According to r2SCANh, TlPaO3 [Pm-3m] (remark: without LO-TO splitting) has a highest Γ-point phonon frequency of 406 cm-1.